Calculated properties

Within r²SCAN, the Gd<sub>8</sub>Al<sub>7</sub>SbO<sub>24</sub> (1-10) surface [No. 2] is found to have a surface formation energy of 1.15 J/m2.
Within r2SCAN+rVV10, the HfGaGe (151) surface [No. 63] is found to have a surface formation energy of 1.55 J/m2.
Within r²SCAN, the (110) surface of Be2TeSe [I-42d] is found to have a surface formation energy of 0.47 J/m2.
the stannite-type Cu<sub>2</sub>HgSnSe<sub>4</sub> (001) surface was studied in r²SCAN, where its surface formation energy equals 0.28 J/m2.
Within r²SCAN, the (102) surface of Zn2SeS [I-42d] is found to have a surface formation energy of 0.48 J/m2.